First-principles data

Calculations on a neutral H vacancy in a sheet of VSe2H (48-atom cell) with LDA yield an electron affinity χ of 5.44 eV.
Calculations on the Hf(i)^{0} defect in HfZr2 (P6/mmm, #191) (36-atom cell) with r²SCAN yield a max. displacement of host atoms of 1.171 Å.
With r²SCAN, we obtain for Zr substituting for Sc in Sc2PdAu (P4/mmm) (1 in 16) a substitution energy E_sub of 0.76 eV.
With HSE06, we obtain for a (101)-oriented Y5CuGa4 surface (P4/mmm, #123) (6.8 Å film) a density of electronic states g(E) within roughly 0.2 eV on either side of the Fermi level of 0.526 states/eV per atom.
With r²SCAN, we obtain for a slab cut parallel to the (110) plane of ScPtGaAl (about 12 Å thick (on the ordered crystal's own axes), with Ti for the outermost Sc) a workfunction of 3.85 eV.
With r²SCAN, we obtain for Ni substituting for Pt (10-fold site) in MoPt2Si3 (Pmc21) (1 in 8) an a-axis length of 3.470 Å, a b of 9.162 Å, a c-axis lattice parameter of 5.476 Å, an average distance from the impurity site to the 10 nearest atoms of 2.613 Å and a relative change in volume per atom of -1.408 %.
Calculations on a freestanding sheet of MgCd2Cl6 (C2/m, #12) (1 layer) with r2SCAN+D3(BJ) yield a formation energy from the elements of -1.63 eV per atom.
Calculations on NaAu3TiTe4 (P-43m) with TPSSh yield a theoretical largest gap near E_F of 1.256 eV and a theoretical highest occupied to lowest unoccupied eigenvalue gap of 1.256 eV.
With r²SCAN, we obtain for the In(Zn) defect (next to 2 Pt and 1 Zn) in Y2PtZn3 (Pmm2, #25) (1 in 24) an a-axis length of 3.599 Å, a b of 4.408 Å, a c-axis lattice parameter of 7.620 Å, an average distance from the impurity site to the 3 nearest atoms of 2.673 Å and a relative change in volume per atom of 0.831 %.
Calculations on a (010)-oriented BaPdIn surface (C2/m, #12) (4.7 Å film) with HSE06 yield a workfunction of 2.97 eV.
Calculations on Sr4SbBr5 (C2/m, #12) with PBEsol yield an effective mass of electrons of 0.44 mₑ.
Calculations on HfTa6Mo2 (C2/m, #12) with r²SCAN yield a theoretical energy band gap of 0.00 eV.
With optPBE-vdW, we obtain for a (010)-oriented Ti2Pd3 surface (Cmcm, #63) (7.0 Å film) a density of electronic states g(E) within roughly 0.4 eV on either side of the Fermi level of 1.038 states/eV per atom.
With PET-OMat-S (machine-learned potential), we obtain for a (11-20)-oriented SrAs surface (P-6m2, #187) (9.6 Å film) an E_surf of 0.61 J m⁻².
Calculations on LaY2In3Se6 (C2/m) with HSE06 yield a theoretical energy band gap of 1.46 eV.
With PBEsol, we obtain for Pd13Sn2 (P-1, #2) a bulk modulus of 192 GPa.
With AM05, we obtain for inverse perovskite Sr3SnO an isotropic shear modulus μ (Hill approximation) of 37.80 GPa, a VRH Young's modulus of 89.34 GPa, a second-order elastic constant C11 of 90.37 GPa, a second-order elastic constant C12 of 24.97 GPa, a second-order elastic constant C44 of 41.64 GPa and a Poisson's ratio from the Hill-averaged bulk and shear moduli of 0.182.
Calculations on the Sb(Zn) defect in Cd2Zn2Se3Te (C2, #5) (1 in 8) with HSE06 yield a theoretical largest gap near E_F of 1.331 eV and a theoretical highest occupied to lowest unoccupied eigenvalue gap of 0.000 eV.
Calculations on a neutral B interstitial in EuMn2As2 (P-3m1) (30-atom cell, from the pure elements) with HSE06 (remark: doubtful: it includes the strain energy of another functional's geometry) yield an E_form of 3.25 eV.
Calculations on a slab cut parallel to the (110) plane of Zr3Se (about 8 Å thick, with Hf for the outermost Zr) with mTASK yield a workfunction of 2.54 eV.
Calculations on the Pb(Hg) defect in TaHg3 (Pm-3m, #221) (4.17% Pb) with PBEsol yield a density of electronic states g(E) within roughly 0.4 eV on either side of the Fermi level of 0.342 states/eV per atom.
Calculations on Zr3Pd2In (P4/mmm) with r²SCAN yield a cell volume per atom of 19.7 A^3/atom.
Calculations on the Vac(Zn)^{0} defect in Zr3AgZn2 (P4/mmm, #123) (24-atom cell, from the pure elements) with r²SCAN yield an E_form of 1.89 eV.
Calculations on Mn2GaGe (I4mm, #107) with HSE06 yield a theoretical energy band gap of 0.00 eV.